- orthorhombic SrSnO3 [Imma], vanadium substituting for Sn, 1 of 6 replaced: WC net spin moment of the cell 0.995 μB, largest spin moment on one atom 0.936 μB